First-principles data

Calculations on the pathway for AlCl insertion into the H3Si-NH2 bond with HSE06 (PySCF) yield an E_bind of the complex of 29.43 kJ mol⁻¹, an insertion barrier ΔE‡ of 51.55 kJ mol⁻¹ and a ΔEr of -122.51 kJ mol⁻¹.